Computed values

| Compound | System | Theory | Remark | Result |
|---|---|---|---|---|
| the reaction B2* → 2 B* on Al-terminated Al3Ti(110) | - | rev-vdW-DF2 | not checked against measurements; the surface itself rearranges | ΔE_rxn (species adsorbed separately) 1.83 eV |
| a-HfO₂ with an OH site density of 6.7 sites/nm² | reaction Hf(NMe2)4 → HfC8H24N4(H)* (in which the surface's O-H bond parts, with what it took from the surface in brackets; Hf(NMe2)4 = tetrakis(dimethylamido)hafnium) at a full inhibitor layer of butanethiol (bound by BuSH + OH* → C4H9S* + H2O; 3.3 per nm²), 1.19 nm² cell | HSE06-D3(BJ)//r²SCAN+rVV10 | not checked against measurements; one patch of a glass that a learned potential made | energy change of reaction from isolated reactants to adsorbed products -1.68 eV |
| CH₃CH(CH₃)NC(CH₃)NC(CH₂)CH₂ + O → CH₃CH(CH₂)NC(CH₃)NC(CH₂)CH₂ + OH reaction with all species adsorbed on Cu(111) | - | r²SCAN+rVV10//rev-vdW-DF2 | not checked against measurements | ΔE_rxn (species adsorbed separately) 0.14 eV |
| CH₃C(CH)CH₂(a) → CH₃C(CH)CH(a) + H(a) on the Mo(110) facet | - | r²SCAN+rVV10//rev-vdW-DF2 | not checked against measurements | ΔE_rxn (species adsorbed separately) -0.51 eV |